DFT results

## zinc-blende ZnS, Cl–H complex (Cl_S–H_i), charge 0, atom: S with 4 Zn at 2.31 to 2.33 Å, 2.9 Å from the defect
r2SCAN ΔSCF results
remark: such values missed their lab check, which had only other elements
change in sulfur 2p binding energy from its perfect-crystal value: -0.15 eV
initial-state component of the sulfur 2p XPS chemical shift, referenced to the defect-free host: -0.14 eV
final-state relaxation contribution to the S 2p BE shift from the perfect-lattice value: -0.01 eV

## C (space group Fd-3m, No. 227), Al–S complex (AlC–SC), charge +1, atom: S with 3 C at 1.70 Å and 1 Al at 2.06 Å, part of the defect
HSE06 ΔSCF on r2SCAN geometries results
remark: such values missed their lab check, which had only other elements; one k-point can split like atoms by about 0.3 eV
S 2p core-level binding energy shift relative to substitutional S on the C site in charge state +2: -2.92 eV